With transition-state theory on r²SCAN+rVV10, we obtain for the reaction O-H* + CoCp(CO)2 → O-Co(CO)2* + CpH (CoCp(CO)2 = dicarbonyl(cyclopentadienyl)cobalt) on a-SiO₂ with an OH site density of 4.1 sites/nm² (at a gas pressure of 10 Pa, in a 1.45 nm² simulation cell) (remark: not checked against measurements; one patch of a glass that a learned potential made; other bonds change too; the slab has a lower form) a Arrhenius activation energy of desorption of the gaseous product (250 °C) of 0.48 eV, a log10 of the prefactor of desorption of the gaseous product in s⁻¹ (250 °C) of 16.1 and a log10 of the rate constant of desorption of the gaseous product in s⁻¹ (250 °C) of 11.5.
With transition-state theory on rev-vdW-DF2//r²SCAN+rVV10, we obtain for the reaction O-H* + SiMe2(NMe2)2 → O-SiMe2(NMe2)* + HNMe2 (SiMe2(NMe2)2 = bis(dimethylamino)dimethylsilane) on OH/NH-covered β-Si₃N₄(0001), with 6.0 OH nm⁻² and 6.0 NH nm⁻² (at a gas pressure of 10 Pa, in a 1.50 nm² simulation cell) (remark: not checked against measurements; the slab has a lower form) a Arrhenius activation energy of desorption of the gaseous product (250 °C) of 0.78 eV and a log10 of the rate constant of desorption of the gaseous product in s⁻¹ (250 °C) of 9.1.
Calculations on the reaction O-H* + Hf(OtBu)4 → O-Hf(OtBu)3* + tBuOH (Hf(OtBu)4 = tetrakis(tert-butoxo)hafnium) on a-HfO₂ with an OH site density of 6.7 sites/nm² (at a gas pressure of 10 Pa, in a 2.39 nm² simulation cell) with transition-state theory on HSE06-D3(BJ)//r²SCAN+rVV10 (remark: not checked against measurements; includes a surface proton's move; one patch of a glass that a learned potential made) yield a Arrhenius activation energy of desorption of the gaseous product (250 °C) of 0.70 eV and a log10 of the rate constant of desorption of the gaseous product in s⁻¹ (250 °C) of 12.3.